Computed values

Calculations on the (210) surface of Mg3CdSe4 [P-43m] (ending in half a plane of MgCd over 2 Se, from the bulk band edges) with HSE06 yield an electron affinity χ of 3.78 eV.